{"compound": "rhombohedral bismuth", "method": "RPBE+SOC", "remark": "doubtful", "DOS near EF (about ±0.4 eV) [states/eV per atom]": 0.211}
{"compound": "Y2SeTe2", "space_group": "Amm2, #38", "method": "PET-OMat-S (machine-learned potential)", "mean atomic volume [Å³/atom]": 36.2}
{"compound": "TiSrGeO5", "space_group": "P2_1/c, #14", "method": "PBEsol", "E_form [eV per atom]": -2.69}
{"compound": "molybdenum", "system": "iron substitutional (Fe(Mo)), 6.25% Fe", "method": "PBE", "DOS near EF (about ±0.4 eV) [states/eV per atom]": 0.704, "spin polarization near EF [%]": 8.85, "total spin magnetic moment of the cell [μB]": 2.454, "maximum local spin moment [μB]": 2.299}
{"compound": "In3PAs2", "space_group": "Pmm2, #25", "method": "r2SCAN", "unit-cell parameter a [angstrom]": 4.272, "lattice parameter b [angstrom]": 12.82, "cell parameter along the c axis [angstrom]": 6.034}
{"compound": "tungsten", "system": "(001)-oriented film, about 8 Å thick", "method": "PBEsol", "DOS near EF (about ±0.2 eV) [states/eV per atom]": 0.817}
{"compound": "InBi2SbTe6", "system": "free-standing 2D crystal", "method": "PW91", "remark": "doubtful", "electron affinity (EA) [eV]": 4.92}
{"compound": "Hg2PbSeTe2", "space_group": "Cm, #8", "method": "LDA", "remark": "doubtful: it includes the strain energy of another functional's geometry", "E_form [eV per atom]": -0.18}
{"compound": "NbO", "space_group": "Pm-3m", "method": "r2SCAN", "DOS near EF (about ±0.4 eV) [states/eV per atom]": 0.359}
{"compound": "Cd5STe4", "space_group": "Cm", "system": "neutral Cd vacancy (site 2 of 5), 30-atom cell", "method": "r2SCAN", "remark": "doubtful", "total spin magnetic moment of the cell [μB]": 0.442, "maximum local spin moment [μB]": 0.039}
{"compound": "InCsO2(11-20) surface", "space_group": "P6_3/mmc, #194", "system": "5.1 Å film", "method": "PBEsol", "VBM depth below vacuum [eV]": 3.78}
{"compound": "VNiSi", "space_group": "F-43m", "method": "PBEsol", "remark": "without LO-TO splitting", "maximum zone-center phonon frequency (no LO-TO splitting) [cm⁻¹]": 338}
{"compound": "In4PAs2Sb", "space_group": "Pm, #6", "method": "PBE+D3", "computed E_LUMO − E_HOMO [eV]": 0.000}
{"compound": "WSeTe", "space_group": "P-3m1, #164", "system": "free-standing 2D crystal, 3 layers", "method": "PBE+D3(BJ)", "energy of cleavage [J/m2]": 0.68}
{"compound": "ZnMgO2(010) surface", "space_group": "Cm, #8", "system": "8.2 Å film", "method": "PBEsol", "mean NN distance [angstrom]": 1.922, "film thickness (nucleus to nucleus) [angstrom]": 6.557, "minimum atomic pair distance r_min [angstrom]": 1.854}
{"compound": "magnesium metasilicate(001) surface", "space_group": "C2/m, #12", "system": "11.0 Å film", "method": "revPBE", "VBM depth below vacuum [eV]": 5.83}
{"compound": "MnCrSb2", "space_group": "Pnnm, #58", "system": "vanadium atom occupying a chromium lattice site, 25% V", "method": "PBEsol", "unit-cell parameter a [angstrom]": 5.583, "lattice parameter b [angstrom]": 6.921, "cell parameter along the c axis [angstrom]": 3.964, "average distance from the impurity site to the 8 nearest atoms [angstrom]": 2.721, "relative variation of the volume per atom [%]": 1.019}
{"compound": "PdK2C2", "space_group": "P-3m1, #164", "system": "neutral carbon-site vacancy (V(C)), 30-atom cell", "method": "HSE06", "computed E_LUMO − E_HOMO [eV]": 1.399, "total spin magnetic moment of the cell [μB]": 2, "maximum local spin moment [μB]": 0.492}
{"compound": "HfTi2C3", "space_group": "P-3m1", "system": "W substituting for Ti, 12.5% W", "method": "r2SCAN", "DOS near EF (about ±0.4 eV) [states/eV per atom]": 0.197}
{"compound": "GaInSe3(11-20) surface", "space_group": "R3c, #161", "system": "6.8 Å film", "method": "PET-OMat-S (machine-learned potential)", "surface energy per unit area [J/m2]": 0.12}
{"compound": "rutile germanium dioxide", "system": "neutral oxygen-site vacancy (V(O)), under -2% of biaxial strain in the (001) plane, 24-atom cell", "method": "PBEsol", "mean radial shift ⟨Δr⟩ of the defect's first neighbours (negative if inward) [angstrom]": -0.170, "maximum displacement of a host atom from its unrelaxed position [angstrom]": 0.592}
{"compound": "NaO4I", "space_group": "C2/c", "system": "F substituting for O, 1 in 16", "method": "LAK", "total spin magnetic moment of the cell [μB]": 1, "maximum local spin moment [μB]": 0.220}
{"compound": "WSTe", "space_group": "R3m, #160", "system": "free-standing 2D crystal, 3 layers", "method": "PBE+D3(BJ)", "energy of cleavage [J/m2]": 0.86}
{"compound": "cesium strontium chloride(110) surface", "space_group": "Cmcm, #63", "system": "8.3 Å film", "method": "PBEsol", "mean NN distance [angstrom]": 2.879, "film thickness (nucleus to nucleus) [angstrom]": 6.748, "minimum atomic pair distance r_min [angstrom]": 2.734}
{"compound": "CoCuSi2", "system": "(010) film, about 12 Å thick (on the ordered crystal's own axes)", "method": "PBE", "computed energy band gap [eV]": 0.00}
{"compound": "titanium aluminide(010) surface", "space_group": "C2/m, #12", "system": "7.3 Å film", "method": "PBEsol", "mean NN distance [angstrom]": 2.670, "film thickness (nucleus to nucleus) [angstrom]": 5.788, "minimum atomic pair distance r_min [angstrom]": 2.620}
{"compound": "SnSi4C5", "space_group": "I-4m2, #119", "system": "nitrogen atom occupying a carbon lattice site (N(C)) (site 1 of 3), 1 in 25", "method": "PET-MAD-S 1.6 (machine-learned potential)", "substitutional energy [eV]": -1.25}
{"compound": "NaKI2", "space_group": "R-3m, #166", "system": "tellurium atom occupying an iodine lattice site (Te(I)), 1 in 14", "method": "PBE", "remark": "doubtful: it includes the strain energy of another functional's geometry", "substitutional energy [eV]": 2.55}
{"compound": "PdCo", "system": "(001)-oriented film, about 9 Å thick ({311} on the underlying cubic axes), with Ir for the outermost Pd", "method": "PBEsol", "magnetic moment [μB/atom]": 1.08}
{"compound": "MoWP2As2", "space_group": "Cm, #8", "system": "tellurium atom occupying an arsenic lattice site (Te(As)) (5-fold site), 8.33% Te", "method": "r2SCAN", "DOS near EF (about ±0.4 eV) [states/eV per atom]": 0.218}
{"compound": "Hf3Zr2N5", "space_group": "C2/m", "system": "neutral N interstitial, 30-atom cell", "method": "r2SCAN+SOC", "DOS near EF (about ±0.4 eV) [states/eV per atom]": 0.251}
{"compound": "Pd5PtSi3", "space_group": "Amm2, #38", "method": "PBE", "remark": "without LO-TO splitting", "maximum zone-center phonon frequency (no LO-TO splitting) [cm⁻¹]": 361}